Calculated properties

At the DFT-r2SCAN level, Ti2Ir2Co2ZnAl [P-4m2] shows a ΔEf of -0.7 eV/atom.
At the DFT-PBEsol level, LuCrRh₆ [P4/mmm, No. 123] shows a ΔEf of -0.3 eV/atom.
According to mBEEF, C10H4O2S4 [P-1] (remark: doubtful: it includes the strain energy of another functional's geometry) has a ΔEf of -0.1 eV/atom.
At the DFT-PBEsol level, CaPdIn6 [P4/mmm] shows a ΔEf of -0.3 eV/atom.
At the DFT-HSE06 level, Pd₂Co₃Pt₂Ni [I-4m2, No. 119] (remark: doubtful: it includes the strain energy of another functional's geometry) shows a ΔEf of -0.3 eV/atom.
At the vdW-DF level, Al₇P₂As₂Sb₃ [R3m, No. 160] (remark: doubtful: it includes the strain energy of another functional's geometry) shows a ΔEf of -0.5 eV/atom.
At the DFT-PBEsol level, ZrNbTi2Si4 [Pmmm] shows a ΔEf of -0.6 eV/atom.
At the DFT-r2SCAN level, Rb₃VTe₄ [I-43m, No. 217] shows a ΔEf of -0.9 eV/atom.
At the optB88-vdW level, Mg₄Hf₄Cu₃AgIn₄ [P-43m, No. 215] (remark: doubtful: it includes the strain energy of another functional's geometry) shows a ΔEf of 0.0 eV/atom.
At the DFT-r2SCAN level, Mg₂NiS₄ [Imma, No. 74] shows a ΔEf of -0.9 eV/atom.
At the DFT-r2SCAN level, K₅PdAgO₂ [P4/mmm, No. 123] shows a ΔEf of -0.7 eV/atom.
According to DFT-HSE06, ZrPb [Cmcm, No. 63] has a ΔEf of -0.2 eV/atom.
According to PET-MAD-S 1.6 (machine-learned potential), Mg₃Pb₄S₇ [R-3m, No. 166] has a ΔEf of -1.1 eV/atom.
According to WC, ScSiIO₆ [P312, No. 149] has a ΔEf of -1.7 eV/atom.
At the SCAN level, ZrMoS₂Te₂ [P3m1, No. 156] (remark: doubtful: it includes the strain energy of another functional's geometry) shows a ΔEf of -0.8 eV/atom.
At the DFT-PBEsol level, CaCdZn₂O₄ [P3m1, No. 156] shows a ΔEf of -1.7 eV/atom.
According to DFT-r2SCAN, YHfN2 [R-3m] has a ΔEf of -2.1 eV/atom.
At the DFT-PBEsol level, Ti₂ZrCo₃ [P4/mmm, No. 123] shows a ΔEf of -0.4 eV/atom.
According to DFT-PBEsol, K₂Cd₂STeSe [Cm, No. 8] has a ΔEf of -0.8 eV/atom.
At the r2SCAN+SOC level, Rh₄Zn₃As [I4/mmm, No. 139] shows a ΔEf of -0.5 eV/atom.
According to DFT (LDA), AgCuHgSnSe₄ [Aem2, No. 39] has a ΔEf of -0.1 eV/atom.
According to r2SCAN+D3(BJ)-ATM+SOC, Ir₃Se₂Te₄ [C2/m, No. 12] (remark: doubtful: it includes the strain energy of another functional's geometry) has a ΔEf of -0.4 eV/atom.
At the DFT (LDA) level, ordered Hg₀.₅Mg₀.₅Se₀.₅Te₀.₅ [P3m1, No. 156] (remark: doubtful: it includes the strain energy of another functional's geometry) shows a ΔEf of -0.6 eV/atom.
At the WC level, Cd₆Si₂NF [Fm-3m, No. 225] shows a ΔEf of 0.2 eV/atom.